## GaNbO4 (Pnc2)
r2SCAN meta-GGA results
remark: doubtful
electron effective mass: 2.74 electron masses

## SnBr₂I₂ (C2/c, #15), at 2 GPa
DFT-LDA results
remark: doubtful
electron effective mass: 1.35 electron masses

## nickel carbonate (NiCO₃) (R3̄c, #167), -1% uniaxial strain along [1-100]
r2SCAN meta-GGA results
remark: not the ground state; doubtful
electron effective mass: 3.00 electron masses

## C₁₈H₁₂N₄ (P1̄, #2), at 1.5 GPa
r²SCAN+D3(BJ)-ATM results
electron effective mass: 0.90 electron masses

## Ge₆SnSe₈ (R3̄, #148)
TASK results
electron effective mass: 0.85 electron masses

## GaSc₅N₆ (C2/m, #12), +2% biaxial strain in the (001) plane
SCAN results
remark: doubtful
electron effective mass: 0.33 electron masses

## K₂BeF₄ (I4̄2m, #121)
optB88-vdW results
electron effective mass: 0.64 electron masses

## Hg3SbI3 (Pm)
TASK results
electron effective mass: 0.09 electron masses